Simulation summary

CoRh (space group R-3m) (under uniaxial strain of +1.6% in the [0001] direction, other dimensions fixed) was studied in MACE-MPA-0 (machine-learned potential), where its elastic strain energy equals 3.917 meV atom⁻¹ and its uniaxial stress σ (positive in tension) equals 5.944 GPa.
beta-quartz SiO2 (-1% isotropic strain within the (0001) plane) was studied in non-SCC DFTB (tight binding), where its elastic strain energy equals 1.118 meV atom⁻¹ and its average in-plane stress (σxx + σyy)/2 (tensile > 0) equals -1.375 GPa.
Within DFT (PBE), In7GaAsSb7 (space group R3m) (+1.2% uniaxial strain along [0001]) is found to have an elastic strain energy of 1.001 meV atom⁻¹ and a uniaxial stress σ (positive in tension) of 0.777 GPa.
Within PET-MAD-S 1.6 (machine-learned potential), ordered Cd0.5Zn0.5Se0.5Te0.5 (space group R3m) (+0.8% isotropic strain within the (0001) plane) is found to have an elastic strain energy of 1.019 meV atom⁻¹ and an average in-plane stress (σxx + σyy)/2 (tensile > 0) of 0.701 GPa.
Within DFT (PBE), spinel Co3O4 (under uniaxial strain of +1.5% in the [001] direction, other dimensions fixed) (remark: doubtful) is found to have an elastic strain energy of 1.473 meV atom⁻¹ and a uniaxial stress σ (positive in tension) of 4.023 GPa.
Within PET-OMat-S (machine-learned potential), wurtzite GaN (space group P63mc) (+1.5% isotropic strain within the (0001) plane) is found to have an elastic strain energy of 6.826 meV atom⁻¹ and an average in-plane stress (σxx + σyy)/2 (tensile > 0) of 5.951 GPa.
Within DFT-LDA, a two-dimensional (2D) nanosheet of Sb2Te3 (in-plane uniaxial ε = +1%, ⊥ shortest lattice translation) is found to have an elastic strain energy of 0.128 meV atom⁻¹ and a σ2D (uniaxial, tensile positive) of 0.120 N/m.
Within PET-OMAD-S+D3(BJ) (machine-learned potential), CdMg4S4Te (space group R3m) (-2% biaxial strain in the (0001) plane) is found to have an elastic strain energy of 4.995 meV atom⁻¹ and an average in-plane stress (σxx + σyy)/2 (tensile > 0) of -1.691 GPa.
ordered Sn0.3Ge0.4Si0.3 (space group Cm) (+3% isotropic strain within the (11-20) plane) was studied in PET-MAD-S 1.6 (machine-learned potential), where its elastic strain energy equals 17.21 meV atom⁻¹ and its average in-plane stress (σxx + σyy)/2 (tensile > 0) equals 3.477 GPa.
Ti2AlCuO6 (space group R3) (-2.25% isotropic strain within the (0001) plane) was studied in rigid-ion Morse (force field), where its elastic strain energy equals 14.41 meV atom⁻¹ and its average in-plane stress (σxx + σyy)/2 (tensile > 0) equals -11.20 GPa.
Within MACE-MPA-0 (machine-learned potential), Ga2CS (space group R3m) (-1% uniaxial strain along [0001]) is found to have an elastic strain energy of 0.695 meV atom⁻¹ and a uniaxial stress σ (positive in tension) of -1.397 GPa.
AlAsO4 (space group I-4) ((001) in-plane biaxial strain of +1.6%, no out-of-plane cell relaxation) was studied in MACE-MPA-0+D3(BJ) (machine-learned potential), where its elastic strain energy equals 1.121 meV atom⁻¹ and its average in-plane stress (σxx + σyy)/2 (tensile > 0) equals 0.672 GPa.